Calculated properties

With r2SCAN, we obtain for K2NiF4-type Ca2SiO4 (I4/mmm) (+2% biaxial strain in the (100) plane, other dimensions held) (remark: without LO-TO splitting) a top zone-centre optical mode of 729 cm⁻¹.

Calculations on Y2CuSn (P4/mmm) with r2SCAN (remark: without LO-TO splitting) yield a top zone-centre optical mode of 198 cm⁻¹.

With LDA, we obtain for Al₃GaP₂Sb₂ (C2, #5) (remark: doubtful: it includes the strain energy of another functional's geometry) a ΔHf of -0.31 eV atom⁻¹.

With r2SCAN, we obtain for Al₃In₄P₆Sb (Cm, #8) (+3% shear strain between [001] and [010]) a lowest optical phonon frequency at Γ (imaginary shown as negative) of 55.63 cm⁻¹.

With PBEsol+D3(BJ), we obtain for CdMg₂Te₄Zn (R3m, #160) a harmonic average of the effective mass of holes over crystal directions of 0.288 m_0.

With AM05, we obtain for AlVO₄ (aluminum vanadate) (Cmcm, #63) a cell volume per atom of 10.9 Å3/atom.

With PET-OMat-S (machine-learned potential), we obtain for CHf₂S (R3m, #160) a bulk modulus of 176 GPa.

Calculations on Hf2MoC3 (P-3m1) with OFR2 (remark: doubtful: it includes the strain energy of another functional's geometry) yield a ΔHf of -0.79 eV atom⁻¹.

Calculations on ilmenite-type lithium niobate with r2SCAN yield a lowest optical phonon frequency at Γ (imaginary shown as negative) of 173.8 cm⁻¹, a mean high-frequency relative permittivity of 4.153, a n∞ (orientational average) of 2.038 and a ne − no of -0.388. In experiments on LiNbO3 (R3c), the electronic permittivity is 4.5 (single crystal, at 1060 nm, square of refractive index at 1.06 um), the refractive index is 2.286 (single crystal, n0) and the size of the birefringence is 0.0919 (single crystal, at 600 nm).

Calculations on Pb3GeS3Se (Pmmm) with optB88-vdW (remark: doubtful: it includes the strain energy of another functional's geometry) yield a ΔHf of -0.56 eV atom⁻¹.

Calculations on half-Heusler IrSbTi with AM05 yield a lowest optical phonon frequency at Γ (imaginary shown as negative) of 195.0 cm⁻¹, a mean high-frequency relative permittivity of 17.84, a n∞ (orientational average) of 4.224 and a ne − no of 0.000.

With rev-vdW-DF2, we obtain for CaLi2S2 (P-3m1) a calculated lowest direct bandgap of 4.028 eV.

Calculations on Au₂Br₃IK₆ (C2, #5) with r2SCAN+D4 yield a mean high-frequency relative permittivity of 2.911 and a n∞ (orientational average) of 1.706.

With LDA, we obtain for Ca₄PSn (P4/mmm, #123) a cell volume per atom of 29.4 Å3/atom.

With SOGGA, we obtain for CuHfNiPt (F4̄3m, #216) a cell volume per atom of 14.2 Å3/atom.

With r2SCAN-L, we obtain for V2Al (Cmcm) (at 9 GPa) a calculated band gap of 0.00 eV.